When N at the coincidence interface of Cu(111) with β-Si3N4(0001) (one solute atom per 0.50 nm², matched at 9:1 surface cells, rotated by 0°, Si3N4 strained by -0.3% and -0.3%) is calculated with RPBE (remark: the same calculation in r2SCAN missed its lab check; an idealized interface, with no sites tried inside the Si3N4; the conductor would break within itself first; the fracture surfaces are metastable; includes a transfer of charge that parted faces wouldn't have), the Rice-Wang change in cleavage work per impurity atom (negative when embrittling), impurity left on the Si₃N₄ side of the cleaved interface is 0.28 eV.
When the etch step (*N)2(*NH)SiF + HF(g) + H2O(g) → (*N)2SiF2···*NH2 + H2O(g) (HF adding across the Si-N back bond (to *NH), with H2O as the proton's relay; biaxially strained by +4%) on β-Si₃N₄(0001) with NH₂ and NH coverages of 6.0 and 6.0 nm⁻² (1.62 nm² surface cell) is calculated with r2SCAN+rVV10, the ZPE correction to the coadsorption energy of both molecules before reaction is 0.19 eV and the zero-point vibrational energy (ZPVE) correction to the reaction energy, with reactants and products at infinite separation is 0.14 eV.
We ran scalar-relativistic MP2 on a two-atom system of uncharged Ru and Au in free space (CM-frame energies, classical scattering off the repulsive wall of the lowest electronic state found) (remark: not checked against measurements) and found that its σMT(E = 100 eV) is 5.20 Å².
We ran ωB97M-V//r2SCAN+rVV10 on the reaction O-H* + SiMe3(NMe2) → O-SiMe3* + HNMe2 (first ligand exchange) on hydroxylated MgO(111) (bridging OH coverage 13.1 nm⁻²) (0.91 nm² surface cell) (remark: not checked against measurements) and found that its adsorption energy before reaction, E(adsorbed) − E(separated) is -0.65 eV.